Computed values

post-perovskite alumina, at 4.5 GPa by HSE06 hybrid DFT -> d<sub>max</sub> from Al to its first coordination shell 2.025 Å, ΔV/V -2.019 %
Co<sub>2</sub>Ga<sub>2</sub>S<sub>5</sub> [P6<sub>3</sub>/mmc, hexagonal] by WC -> calculated band-gap energy 0.0 eV
InGa4P4Sb [R3m], on the lattice of InAl4P4Sb by HSE06 hybrid DFT -> calculated minimum direct energy gap 0.606 eV
Co<sub>2</sub>InY<sub>2</sub> [P4/mbm, tetragonal] by PET-OMat-S (machine-learned potential) -> Hill-averaged shear modulus G<sub>H</sub> 36.46 GPa, VRH Young's modulus 94.39 GPa, single-crystal elastic constant C11 115.1 GPa, single-crystal elastic constant C12 42.48 GPa, single-crystal elastic constant C13 66.66 GPa, single-crystal elastic constant C33 110.8 GPa
stannite BeCu<sub>2</sub>Se<sub>4</sub>Sn by r2SCAN meta-GGA -> density 5.503 g cm⁻³, average nearest-neighbour interatomic distance 2.341 Å, unit-cell parameter a 5.525 Å, length of lattice vector c 11.28 Å, Sn-site bond length averaged over the 4 nearest neighbours 2.591 Å
Nb<sub>2</sub>PdS<sub>6</sub> [C2/m, monoclinic] by PBEsol+DMFT -> largest persistent d-electron local moment in the paramagnet 0.081 Bohr magnetons, maximum equal-time d-shell moment 1.644 Bohr magnetons, quasiparticle mass enhancement factor m*/m<sub>b</sub> 1.053
Mo<sub>3</sub>Nb [Immm, orthorhombic] by PET-OMat-S (machine-learned potential) -> Hill-averaged shear modulus G<sub>H</sub> 91.76 GPa, VRH Young's modulus 243.1 GPa, ν<sub>VRH</sub> 0.324, v<sub>L</sub> (polycrystal) 6.044 km s⁻¹, v<sub>t</sub> (polycrystal) 3.081 km s⁻¹, elastic Debye temperature θ<sub>D</sub> 404.9 K
SnPt3Te8 [P-3m1] by MACE-MPA-0 (machine-learned potential) -> mean atomic volume 27 Å^3/atom
AlGa<sub>4</sub>P<sub>5</sub> [R3m, rhombohedral] by r2SCAN meta-GGA -> unit-cell parameter a 3.857 Å, length of lattice vector c 47.22 Å, density 3.774 g cm⁻³, average nearest-neighbour interatomic distance 2.360 Å, shortest Al–X distance (X in the first shell) 2.361 Å, d<sub>max</sub> from Al to its first coordination shell 2.365 Å
AlGa<sub>4</sub>N<sub>6</sub>P [R3, rhombohedral] by PET-OMat-S+D3(BJ) (machine-learned potential) -> bulk modulus 159 GPa
Pb2SSe [R3m] by DFT-LDA -> mean atomic volume 27 Å^3/atom
LaTi2FeO6 [R3] by PET-OMat-S (machine-learned potential) -> single-crystal elastic constant C44 59.03 GPa, ν<sub>VRH</sub> 0.327, v<sub>L</sub> (polycrystal) 6.736 km s⁻¹, v<sub>t</sub> (polycrystal) 3.414 km s⁻¹, elastic Debye temperature θ<sub>D</sub> 500.8 K